Computed values

PBEsol run on CsRbCu2H4 [F-43m] finished: volume = 15.0 Å³/atom
MACE-MPA-0 (machine-learned potential) run on Zr2Pt2S7Se [Cm], at 4 GPa finished: volume = 20.4 Å³/atom
r²SCAN+rVV10 run on CTe2 [P63/mmc] finished: volume = 20.8 Å³/atom
PET-OMat-S (machine-learned potential) run on Ba2PdHg3Ga4 [P-4m2] finished: volume = 25.4 Å³/atom